1. KBa6In2O6 [I4/mmm]: PBEsol magnetic moment 0.00 μB per atom
2. GeO16Te4Tl12 [I-43m]: HSE06 magnetic moment 0.00 μB per atom
3. K2CdPb [Cmcm]: r2SCAN+rVV10 magnetic moment 0.00 μB per atom
4. GeNi3O6 [R3]: r2SCAN+U magnetic moment 0.40 μB per atom
5. CuPt2SnO7 [P-1]: r2SCAN+U magnetic moment 0.00 μB per atom
6. AlTa3 [Pm-3n]: r2SCAN magnetic moment 0.00 μB per atom
7. FeNi2S2 [C2]: r2SCAN magnetic moment 0.00 μB per atom
8. Ca2CoMnN2 [P42/mnm]: r2SCAN magnetic moment 0.00 μB per atom
9. DyMg7 [I4/mmm]: r2SCAN (remark: 4f moments left out) magnetic moment 0.00 μB per atom
10. As2CdGa4Se4 [C222]: r2SCAN+rVV10 magnetic moment 0.00 μB per atom
11. BiMgO6Sb [P42nm]: r2SCAN magnetic moment 0.00 μB per atom
12. Zn(OH)2·H2O [Cc]: r2SCAN magnetic moment 0.00 μB per atom
13. AgScSe2 [Fd-3m]: r2SCAN magnetic moment 0.00 μB per atom
14. Sc4MgRu3 [Im-3m]: r2SCAN magnetic moment 0.00 μB per atom
15. CoMoTe4 [R3m]: r2SCAN+rVV10 magnetic moment 0.00 μB per atom
16. Ca4CrV3O12 [P-1]: r2SCAN+U magnetic moment 0.00 μB per atom
17. Dy3LuO6 [Ia-3]: r2SCAN (remark: 4f moments left out) magnetic moment 0.00 μB per atom
18. Cu2FeGdNi2 [Cmmm]: r2SCAN magnetic moment 0.66 μB per atom
19. Ag5H4Pt2 [P4/mmm]: r2SCAN+D4 magnetic moment 0.00 μB per atom
20. Ag2MgSnSe4 [I-4]: r2SCAN magnetic moment 0.00 μB per atom
21. Cl2N3Zr4 [P-3m1]: LDA magnetic moment 0.00 μB per atom
22. Ba3C [P63/mcm]: r2SCAN+D3 magnetic moment 0.00 μB per atom
23. AgAuZn2 [I-4m2]: r2SCAN magnetic moment 0.00 μB per atom
24. Cd2SeS [P3m1]: r2SCAN magnetic moment 0.00 μB per atom
25. TlCu4S3 [P4/mmm]: r2SCAN magnetic moment 0.00 μB per atom
26. PdPt4S5 [P42/m]: r2SCAN magnetic moment 0.00 μB per atom
27. monoclinic B2Mg2O5: r2SCAN magnetic moment 0.00 μB per atom
28. N4Rb2ReY [Pc]: r2SCAN magnetic moment 0.00 μB per atom
29. Cu2MnNiO4 [C2/c]: r2SCAN magnetic moment 0.00 μB per atom
30. AgTaTeO6 [Imma]: r2SCAN magnetic moment 0.00 μB per atom
31. BiInN2 [Pnma]: r2SCAN+rVV10 magnetic moment 0.00 μB per atom
32. GaMgMoTa9 [P3c1]: r2SCAN magnetic moment 0.00 μB per atom